{"formula": "CH₂NCCH* dissociating to CHCN* + CH₂* on Al/Cu-terminated θ-CuAl₂ (101)", "xc": "r2SCAN+rVV10//rev-vdW-DF2", "remark": "not checked against measurements", "reaction energy at infinite separation of the adsorbed species [eV]": -0.60}
{"formula": "the reaction RuH2(PF3)* → RuH(PF3)* + H* on Al/Ru-terminated RuAl(110)", "xc": "rev-vdW-DF2", "remark": "this method puts whole depositions too far uphill; a ligand is bound by another atom than usual", "reaction energy at infinite separation of the adsorbed species [eV]": -0.37}
{"formula": "reaction iPr-amd* → CH3CH(CH3)NCCH3* + CH3CH(CH3)N* on Al/Cu-terminated η2-CuAl(001) (axes b < c < a)", "case": "iPr-amd: N,N'-diisopropylacetamidinate", "xc": "optB88-vdW//rev-vdW-DF2", "remark": "not checked against measurements", "reaction energy at infinite separation of the adsorbed species [eV]": 0.06}
{"formula": "elementary step NH₃* + Br* → NH₂* + HBr* on HfSi(210) with Si termination (b < c < a setting)", "xc": "optB88-vdW//rev-vdW-DF2", "remark": "not checked against measurements", "reaction energy at infinite separation of the adsorbed species [eV]": 1.74}
{"formula": "amorphous-phase InGaZnO₄", "case": "reaction Zn-O + HBr → Zn-Br + H-O of one molecule with one Zn-O bond, one Zn–O bond (1.92 Å, chosen for a low saddle-point energy), Zn under attack 4-fold coordinated by O, leaving O shared by 2 Ga and 1 Zn at 122° and 123° to the bond", "xc": "rev-vdW-DF2 on r2SCAN+rVV10 geometries", "remark": "the same calculation in r2SCAN+rVV10 missed its lab check on reaction energies; a learned potential made the glass; other bonds change too; the search is unsure in glasses with a metal; the molecule falls apart with no barrier; the attacked bond doesn't fully break; includes a lasting rearrangement of the glass", "E(product) − E(empty glass) − E(free molecule) [eV]": 0.01}
{"formula": "the reaction Ti(C6H6)2* → Ti(C6H6)* + C6H6* on N/Ti-terminated TiN(100)", "xc": "RPBE//rev-vdW-DF2", "remark": "this method puts whole depositions too far uphill", "reaction energy at infinite separation of the adsorbed species [eV]": 0.34}
{"formula": "AlN(10-10) with each topmost Al capped by one OH and each topmost N by one H", "case": "etch step *NH + HBr(g) → Br (held as an anion, near the surface but with no covalent bond to it) + *NH-H (HBr splitting its H-Br bond), supercell cross-section 0.93 nm²", "xc": "r2SCAN+rVV10", "remark": "not checked against measurements; other bonds change too; the surface is metastable, as it has a lower form", "E_rxn (product minus isolated reactants) [eV]": -0.95}
{"formula": "reaction Zr(N(CH3)2)4* → Zr(CH3NCH2)(N(CH3)2)3* + H* on Al-terminated D023-ZrAl3(110)", "xc": "optB88-vdW//rev-vdW-DF2", "remark": "this method puts whole depositions too far uphill", "reaction energy at infinite separation of the adsorbed species [eV]": -0.25}
{"formula": "amorphous GaF₃ model", "case": "ligand transfer F* + TiCl4 → Cl* + TiFCl3, which hands Cl to a top Ga atom (originally bonded to 5 F), 1.39 nm^2 surface supercell", "xc": "HSE06-D3(BJ)//r2SCAN+rVV10", "remark": "not checked against measurements; one site of one small amorphous model", "reaction energy ΔE = E(separated products) − E(separated reactants) [eV]": -0.60, "reaction energy from the separated reactants to the adsorbed products, before desorption [eV]": -1.20, "desorption energy (E_des) of the gas-phase product [eV]": 0.61}
{"formula": "the reaction SiH2I2* → SiH2I* + I* on Si-terminated tetragonal WSi2(112) precovered with 6.4 Br per nm²", "case": "1.24 nm² cell", "xc": "r2SCAN+rVV10//rev-vdW-DF2", "remark": "not checked against measurements; the surface itself rearranges; the layer rearranges into a higher form than its reference, and a lower one may exist; the layer has a lower arrangement that the search missed", "reaction energy at infinite separation of the adsorbed species [eV]": 0.50}
{"formula": "reaction Si2H6* → 2 SiH3* on Si-terminated IrSi(011) (axes b < a < c) precovered with 8.9 Cl per nm²", "case": "cell cross-section 1.57 nm^2", "xc": "rev-vdW-DF2", "remark": "not checked against measurements", "reaction energy at infinite separation of the adsorbed species [eV]": -2.21}
{"formula": "MoP(PF₃)* → Mo(PF₃)* + P* on the Mo/N-terminated β-Mo₂N(001) surface", "xc": "rev-vdW-DF2", "remark": "this method puts whole depositions too far uphill", "reaction energy at infinite separation of the adsorbed species [eV]": 0.15}
{"formula": "decomposition of CH₃CH₂I* to C₂H₅* + I* over Ru(0001) in the presence of coadsorbed cyclopentadienyl (Cp) at 1.9 nm⁻²", "case": "cell cross-section 1.59 nm^2", "xc": "optB88-vdW//rev-vdW-DF2", "remark": "not checked against measurements", "reaction energy at infinite separation of the adsorbed species [eV]": -1.29}
{"formula": "Ge(110), with one H on each top Ge atom", "case": "etch step (*Ge)(*GeH)GeCl2 → the surface without it + GeCl2(g) (GeCl2 leaving; once the site has reacted with 1 HCl), 1.36 nm² cell", "xc": "HSE06-D3(BJ)//r2SCAN+rVV10", "remark": "r2SCAN+rVV10 missed its lab check on desorption", "net energy change of the reaction ending in isolated products [eV]": 1.14, "desorption energy of the gas-phase product [eV]": 0.68}
{"formula": "bixbyite In₂O₃(111) fluorinated to 10.1 F nm⁻²", "case": "etch step *InF3 + HF(g) → *InF3-F + H (on 1 O) (HF splitting its H-F bond), at a site with one In that starts bonded to O at 2.09, O at 2.17, O at 2.29, F at 2.11, F at 2.16 and F at 2.24 Å, 1.78 nm² cell", "xc": "HSE06-D3(BJ)//r2SCAN+rVV10", "remark": "not checked against measurements; a surface atom is also pulled from its site; the surface has many forms, and lower ones may exist", "E_rxn (product minus isolated reactants) [eV]": -0.25}
{"formula": "the reaction SiClI* → SiCl* + I* on Mo/Si-terminated tetragonal MoSi2(110)", "xc": "r2SCAN+rVV10//rev-vdW-DF2", "remark": "not checked against measurements", "reaction energy at infinite separation of the adsorbed species [eV]": -0.31}
{"formula": "Si0.5Ge0.5(100)-(2×1), with one H on each dimer atom", "case": "etch step F2(g) → 2 F (together on its neighbour Si), with the surface's Ge-Si and Si-H parted, and Ge-H formed (the first reaction of F2 near the Ge-Si dimer bond of (*Si)2(*SiH)GeH), at a site where one Ge atom starts bonded to H at 1.54, Si at 2.40, Si at 2.41, Si at 2.44 Å, 1.22 nm² cell", "xc": "rev-vdW-DF2//r2SCAN+rVV10", "remark": "not checked against measurements; one random arrangement of the alloy; other bonds change too", "energy change from the separated reactants to the product [eV]": -7.15}
{"formula": "otherwise adsorbate-free GaP(110)", "case": "reaction H2(g) + CH3* → H* + CH4(g) (exchange with a surface group; the molecule's H atom bonds to the surface group's C atom, and the rest of the molecule stays on the surface) at a surface Ga atom, one P neighbour carrying H, 1.25 nm² slab cell", "xc": "rev-vdW-DF2//r2SCAN+rVV10", "remark": "not checked against measurements", "reaction energy after byproduct desorption, relative to the separated reactants [eV]": 0.00, "reaction energy from isolated reactants to adsorbed products (before desorption) [eV]": -0.18, "desorption energy E_des of the gaseous product [eV]": 0.18}
{"formula": "LaF₃ (0001)", "case": "ligand transfer F* + BCl3 → Cl* + BFCl2, which hands Cl to a top La atom (originally bonded to 9 F; already with 2 Cl in place of as many F), 1.33 nm^2 surface supercell", "xc": "rev-vdW-DF2//r2SCAN+rVV10", "remark": "not checked against measurements; other bonds change too", "reaction energy from the most stable bound state found to the separated products [eV]": 0.97}
{"formula": "amorphous Si2N2O with 1.7 NH2, 3.4 OH and 3.4 NH per nm²", "case": "etch step (*NH)(*O)SiF2 + HCl(g) → (*NH)SiClF2 + *OH (HCl breaking the Si-O back bond; once the site has reacted with 1 HF), at the Si that starts bonded to F at 1.58, F at 1.60, O at 1.62 and N at 1.68 Å, whose 1.62 Å bond breaks, 1.18 nm² cell", "xc": "RPBE//r2SCAN+rVV10", "remark": "not checked against measurements; its edge-sharing tetrahedra may be unusually reactive; one patch of a glass that a learned potential made; one site of one small amorphous model; the surface is metastable, as it has a lower form", "E_rxn (product minus isolated reactants) [eV]": 0.34}
{"formula": "the reaction cyclo[CCHCHCHCH]* → cyclo[CCCHCHCH]* + H* on Rh(100)", "xc": "RPBE//rev-vdW-DF2", "remark": "not checked against measurements", "reaction energy at infinite separation of the adsorbed species [eV]": 0.10}
{"formula": "HCOOH* → COOH* + H* on Mo(321) precovered with 1.2 C₆H₆/nm²", "case": "cell cross-section 1.67 nm^2", "xc": "rev-vdW-DF2", "remark": "not checked against measurements", "reaction energy at infinite separation of the adsorbed species [eV]": -0.61}
{"formula": "reaction Hacac* → acac* + H* on Al-terminated Ni2Al3(10-11)", "case": "Hacac: acetylacetone (enol), acac: acetylacetonate", "xc": "optB88-vdW//rev-vdW-DF2", "remark": "not checked against measurements", "reaction energy at infinite separation of the adsorbed species [eV]": -0.91}
{"formula": "formation of Si(CH₃)₂(OC(CH₃)(CHC(CH₃)(O)))* and CH₃* from Si(CH₃)₃(OC(CH₃)(CHC(CH₃)(O)))* on the Cu(111) slab", "xc": "r2SCAN+rVV10//rev-vdW-DF2", "remark": "not checked against measurements", "reaction energy at infinite separation of the adsorbed species [eV]": 0.30}